Simulation summary

GGA-PBEsol predicts that randomly placed P atoms on Cu sites in cubic Cu in Fm-3m (c = 2.9/100 per lattice site) has a mass density of 9.17 g cm⁻³ and a volume dilatation referred to a perfect lattice of as many sites (uncertain by no less than 0.5 percentage points) of 0.6 %.
r2SCAN+rVV10 gives HfO2 (polar orthorhombic, Pca2_1) with Y on 6.25% of cation sites and O-site vacancies of which 1.56% of O sites are compensating and 1.56% uncompensated (no applied stress, one SQS realization with cell contents Hf30Y2O62) a ρ of 10.142 g cm⁻³ and an effective polar optical phonon frequency of 307 cm⁻¹.